DFT results

Ag3 Li1 O2 (space group Amm2, #38)
functional: HISS
harmonic mean of the directional hole effective masses: 0.691 m_e
ω$_{max}$(Γ) of the simulation cell: 596.3 cm⁻¹

BaAg2Ga3 (space group P6/mmm), on the lattice of BaAg2Sn3
functional: r²SCAN
average distance from each atom to its closest neighbor: 3.062 Å
⟨d⟩ from the Ga site to its 8 NNs: 3.071 Å

Gd5ScTeO12 (space group P1)
functional: HSE06
E$_{f}$: -3.13 eV per atom

aluminium telluride (space group Cc, #9)
functional: r²SCAN
orientationally averaged electronic relative permittivity ε$_{r}$,∞: 7.094
long-wavelength index of refraction (isotropic average): 2.663

NiSi (space group Pmmn)
functional: HSE06
lowest zone-center optical phonon frequency (negative if imaginary): 159.8 cm⁻¹

Zn3BN3 (space group P4/mmm)
functional: PBEsol
remark: without LO-TO splitting
top zone-centre optical mode: 1717 cm⁻¹

Hf1 Ru1 Zr1 (space group I4mm, #107)
functional: PET-OMat-S (machine-learned potential)
volume per atom: 18.9 Å3/atom

Ag2 Al3 Ta1 (space group P4mm, #99)
functional: r²SCAN
lattice parameter along the a axis: 2.808 Å
cell parameter along the c axis: 12.57 Å
density: 8.004 g/cc
average distance from each atom to its closest neighbor: 2.808 Å

F2 Mn2 O1 Sr2 Te2 (space group I4/mmm, #139), ε_[110] = -1.5%, uniaxial
functional: PBEsol
remark: without LO-TO splitting
top zone-centre optical mode: 360 cm⁻¹

PtPd2Cu (space group P4/mmm)
functional: PBEsol
θ$_{D}$ from the mean sound velocity: 302.9 K

La1 Mn1 Si2 (space group Cmcm, #63)
functional: PBEsol
E$_{f}$: -0.65 eV per atom

ordered Ge$_{0.5}$Si$_{2.5}$N$_{4}$ (space group F$\bar{4}$3m, #216), ε_[111] = +0.8%, uniaxial
functional: HSE06
theoretical direct band gap: 4.847 eV
ΔE vs. the undeformed cell: 1.250 meV per atom
uniaxial tensile stress (negative in compression): 5.917 GPa

Ba3TiSn2O9 (space group P-3m1)
functional: rigid-ion Morse (force field)
incompressibility: 157 GPa

B1 N4 Sb1 Si1 (space group R3, #146)
functional: r²SCAN
E$_{f}$: -0.41 eV per atom

Cd1 Mg1 S1 Te1 (space group Pmm2, #25)
functional: HSE06
theoretical direct band gap: 1.930 eV

Co1 Ni1 Si2 Zr1 (space group I$\bar{4}$m2, #119), ε_[001] = -1%, uniaxial
functional: PET-OMat-S (machine-learned potential)
volume per atom: 13.6 Å3/atom

O2 Pt1 Rh1 (space group R$\bar{3}$m, #166)
functional: r²SCAN
density of states N(E) averaged over approximately E$_{F}$ ± 0.4 eV: 0.142 states/eV per atom
ω$_{max}$(Γ) of the simulation cell: 689.0 cm⁻¹

ordered Mg$_{0.25}$Hg$_{0.75}$S (space group C2/m, #12)
functional: r²SCAN
harmonic mean of the directional hole effective masses: 0.459 m_e

lithium peroxide (space group P4$_{2}$/mnm, #136)
functional: HSE06
lattice parameter along the a axis: 4.772 Å
cell parameter along the c axis: 3.411 Å
density: 1.962 g/cc
average distance from each atom to its closest neighbor: 1.699 Å
shortest center-to-vertex distance in the O coordination polyhedron: 1.489 Å
maximum first-shell O–neighbour separation r$_{max}$: 1.489 Å
experiment: LiO (P63/mmc): density 2.3 g/cm³

Ag1 F6 Tc1 (space group R$\bar{3}$, #148)
functional: PBEsol
incompressibility: 13 GPa

Be1 C1 N2 (space group I$\bar{4}$m2, #119)
functional: mTASK
theoretical direct band gap: 5.735 eV

Ca1 Ga1 In5 (space group P4/mmm, #123)
functional: r²SCAN
E$_{f}$: -0.20 eV per atom

Hf2 S3 Se5 Sn2 (space group Cm, #8)
functional: r2SCAN+D3(BJ)
average distance between S and its 3 nearest neighbours: 2.568 Å
average distance between Se and its 3 nearest neighbours: 2.680 Å

Co3PtSi8 (space group Pm-3m)
functional: r²SCAN
incompressibility: 194 GPa